Computed values

r²SCAN predicts that Ca2MgMoN4 [Pmn21] has an electron polaron coupling constant α of 2.18, a conduction-band polaron binding energy of 156 meV, an e⁻ polaron eff. mass of 3.0 m₀, a Fröhlich electron-phonon coupling parameter for holes of 2.52, a binding energy E_pol of a hole polaron of 183 meV and a m* (hole polaron) of 4.5 m₀.
r²SCAN predicts that RbCu2VS4 [Ama2] has a largest longitudinal piezoelectric stress constant of 0.21 C m⁻², a longitudinal d_max of 7.7 pC/N, a maximum shear piezoelectric charge constant of 17.9 pC/N, a magnitude of dh of 1.6 pC/N, a maximum g33 over all directions of 97.1 mV m/N and a highest thickness coupling coefficient k_t² of 1.3 %.